DFT results

N out-diffusion at the Mo(111) surface, 1.9 at./nm² of N, subsurface-to-surface migration between the most stable sites, starting depth up to 2.15 Å by BEEF-vdW + harmonic transition-state theory on rescaled rev-vdW-DF2 geometries and vibrations → decadic logarithm of the 200 °C rate coefficient in s⁻¹ -0.4, decadic logarithm of the 300 °C rate coefficient in s⁻¹ 1.9, decadic logarithm of the 400 °C rate coefficient in s⁻¹ 3.5
C out-diffusion at the Rh(100) surface, carbon at 1.7 atoms per nm², moving from its lowest energy minimum at depths of 2.15 to 4.3 Å to its lowest at depths up to 2.15 Å by rev-vdW-DF2 + harmonic transition-state theory → decadic logarithm of the 200 °C rate coefficient in s⁻¹ -5.7, decadic logarithm of the 300 °C rate coefficient in s⁻¹ -2.5, decadic logarithm of the 400 °C rate coefficient in s⁻¹ -0.2